Calculated properties

tetragonal Br2Fe2OS2Sr2 (I4/mmm, #139) by PBEsol+SOC -> net moment 0.9 μB/atom
tetragonal AlGa2NP2 (I-4m2, #119) by LDA (remark: doubtful: it includes the strain energy of another functional's geometry) -> energy of formation -0.4 eV/atom
Au4In7Cu (P-43m) by r2SCAN -> energy of formation -0.2 eV/atom
hexagonal LiSbSr (P-6m2, #187) by optB88-vdW -> energy of formation -0.9 eV/atom
In4Ga2P3As3 (P3m1), at 2 GPa by PET-OMat-S (machine-learned potential) -> lowest optical phonon at the zone centre (negative if imaginary) 30.68 cm⁻¹
tetragonal CeScSi (I4/mmm, #139), biaxially strained by -2% in the (001) plane by PBEsol -> net moment 0.3 μB/atom
tetragonal CaIr2Zr (P4/mmm, #123) by HSE06 -> elastic constant C44 63.20 GPa, Poisson's ratio (Hill average) 0.274, longitudinal speed of sound in a polycrystal 4.406 km/s, transverse speed of sound in a polycrystal 2.460 km/s, elastic Debye temperature 307.1 K
tetragonal Ta3V2 (I4/mmm, #139) by HSE06 -> energy of formation 0.0 eV/atom
LiK2BiF6 (R-3) by HISS -> lowest optical phonon at the zone centre (negative if imaginary) -25.09 cm⁻¹
HgZnSn2Sb4 (I-4), +4.5% shear strain between [110] and [001] by r2SCAN -> energy relative to the unstrained cell 6.232 meV/atom, shear stress 1.359 GPa
orthorhombic Fe2Ni9V (Immm, #71) by PBEsol -> density of states within about 0.4 eV of the Fermi level 1.046 states/eV per atom, spin polarisation near the Fermi level -28.28 %, shear modulus (Hill average) 106.7 GPa, Young's modulus (Hill average) 276.8 GPa, highest zone-centre vibration of the computed cell 282.9 cm⁻¹, largest spin moment on one atom 2.765 μB
triclinic Br5H2Sc (P1, #1) by rVV10 (remark: without LO-TO splitting) -> top optical phonon 1678 cm-1